Task: estimate the r2SCAN meta-GGA result for (SiO₂)₀.₆₃₂(GeO₂)₀.₂₁₈(Nb₂O₅)₀.₀₈₆(Ga₂O₃)₀.₀₆₃ glass (remark: a learned potential made the glass).
Answer: low-frequency dielectric constant 5.606

Task: estimate the r²SCAN+rVV10 result for amorphous Si70Ba20La10 oxynitride with 16% N (remark: a learned potential made the glass).
Answer: density ρ 3.76 g/cm^3

Q: What does r²SCAN+rVV10 give for Si₀.₅₉Sr₀.₃₃Ca₀.₀₈O₀.₆₅₁N₀.₆₂₆ glass (remark: a learned potential made the glass)?
A: The harmonic phonon specific heat at 100 K is 0.224 kJ/(kg K), the harmonic phonon specific heat at 150 K is 0.333 kJ/(kg K), the harmonic phonon specific heat at 200 K is 0.423 kJ/(kg K), the harmonic phonon specific heat at 250 K is 0.495 kJ/(kg K), the harmonic phonon specific heat at 300 K is 0.554 kJ/(kg K) and the harmonic phonon specific heat at 400 K is 0.639 kJ/(kg K).

Task: estimate the r²SCAN with HSE06's shift result for (ZnO)₀.₇₄₂(MgO)₀.₁₈₃(In₂O₃)₀.₀₇₅ glass (remark: a learned potential made the glass).
Answer: refractive index at a wavelength of 633 nm 2.031

Task: estimate the r²SCAN+rVV10 result for amorphous Al38La32Hf30 oxide (remark: a learned potential made the glass).
Answer: density ρ 6.294 g/cm^3, modulus of elasticity 111.847 GPa, avg. CN of cations 5.843, average distance between bonded atoms 2.177 Å and ΔE_form -3.574 eV/atom

Q: What does r²SCAN+rVV10 give for In₁₁Ge₄₈Se₁₆S₂₅ glass (at.%) (remark: a learned potential made the glass; its conductivities tend to be high)?
A: The Cahill-Pohl lower limit to the thermal conductivity at 300 K is 0.47 W m⁻¹ K⁻¹, the κ_min (Cahill-Pohl, high-T limit) is 0.49 W m⁻¹ K⁻¹, the vL is 3.49 km/s and the vT is 1.94 km/s.

Task: estimate the r²SCAN with HSE06's shift result for Ge₃₂Te₆₈ glass (at.%) (remark: a learned potential made the glass).
Answer: refractive index at a wavelength of 1550 nm 4.735

Q: What does r²SCAN+rVV10 give for (In₂O₃)₀.₆₂₁(Ga₂O₃)₀.₁₀₃(SnO₂)₀.₁₅₅(ZnO)₀.₁₂₁ glass (remark: a learned potential made the glass; this method failed its lab check; its conductivities tend to be low)?
A: The thermal conductivity at 100 K from Allen-Feldman theory is 0.443 W m⁻¹ K⁻¹, the thermal conductivity at 150 K from Allen-Feldman theory is 0.576 W m⁻¹ K⁻¹, the thermal conductivity at 200 K from Allen-Feldman theory is 0.667 W m⁻¹ K⁻¹, the thermal conductivity at 250 K from Allen-Feldman theory is 0.728 W m⁻¹ K⁻¹, the thermal conductivity at 400 K from Allen-Feldman theory is 0.821 W m⁻¹ K⁻¹ and the thermal conductivity at 500 K from Allen-Feldman theory is 0.848 W m⁻¹ K⁻¹.